Formula & Space group & System & Functional & Result \\
\hline
(11-20)-oriented trigonal Ge₃Si₂C₃ surface & P3m1 & t_film = 6.6 Å & DFT-PBE & surface energy γ 0.75 J m-2 \\
Rb2SiF6 & Fm-3m & (110) surface, 6.1 Å film & HSE06@PBE & calculated band-gap energy 8.64 eV \\
tetragonal Cr-Fe-Ni-Cu compound CrFeNiCu & P4mm & - & PET-OMat-S (machine-learned potential) & cell volume per atom 11.4 A^3/atom \\
orthorhombic InGa₂PAs₂ & Imm2 & - & DFT-r2SCAN & cell volume per atom 23.6 A^3/atom \\